DFT results

Y3TaRu4 [P4/mmm, tetragonal] was studied in r2SCAN (remark: metallic, and in good metals electrons carry most of the heat), where its bulk over shear modulus equals 2.24, its longitudinal sound speed equals 4.97 km/s, its transverse sound speed equals 2.63 km/s, its mean sound speed equals 2.94 km/s, its Debye temperature equals 331 K and its minimum lattice thermal conductivity equals 0.81 W/(m K).
Within r²SCAN+rVV10, IrBr3 [C2/m] is found to have a bulk over shear modulus of 1.90, a longitudinal sound speed of 2.60 km/s, a transverse sound speed of 1.45 km/s, a mean sound speed of 1.61 km/s, a Debye temperature of 162 K and a minimum lattice thermal conductivity of 0.35 W/(m K).
Within r2SCAN, NaSrYH6 [P3] is found to have a bulk over shear modulus of 1.27, a longitudinal sound speed of 5.29 km/s, a transverse sound speed of 3.28 km/s, a mean sound speed of 3.62 km/s, a Debye temperature of 464 K and a minimum lattice thermal conductivity of 1.2 W/(m K).
Within r2SCAN, Ag3In8Ga [Pm-3m, cubic] (remark: metallic, and in good metals electrons carry most of the heat) is found to have a bulk over shear modulus of 3.58, a longitudinal sound speed of 3.11 km/s, a transverse sound speed of 1.40 km/s, a mean sound speed of 1.58 km/s, a Debye temperature of 163 K and a minimum lattice thermal conductivity of 0.39 W/(m K).